| Compound | Symmetry | Theory | Maximum ρλ over the transport axes [×10⁻¹⁶ Ω m²] |
|---|---|---|---|
| monoclinic Cu2Pd2Nb | No. 12 | r²SCAN | 42.6 |